{"compound": "SiGeS2Se2", "space_group": "P21", "method": "SCAN", "remark": "doubtful: it includes the strain energy of another functional's geometry", "mixing energy relative to SiSSe and GeSSe in the P21/c structure [meV/atom]": -1.08}
{"compound": "Ba2V2Se2OF2", "space_group": "I4/mmm", "system": "+1.5% uniaxial strain along [100], other dimensions held", "method": "HSE06", "remark": "not the ground state", "calculated energy gap [eV]": 1.73}
{"compound": "Sr2IrPtN2", "space_group": "Pmmm", "method": "r2SCAN", "cell parameter a [angstrom]": 3.754, "b [angstrom]": 3.824, "lattice constant c [angstrom]": 7.798, "mass per unit volume [g cm⁻³]": 8.761, "average distance from each atom to its closest neighbor [angstrom]": 2.169}
{"compound": "In2GaAlP4", "space_group": "Pmm2", "method": "r2SCAN", "mass per unit volume [g cm⁻³]": 4.070, "average distance from each atom to its closest neighbor [angstrom]": 2.442, "cell parameter a [angstrom]": 4.010, "b [angstrom]": 4.015, "lattice constant c [angstrom]": 11.41, "⟨d⟩ from the P site to its 4 NNs [angstrom]": 2.463}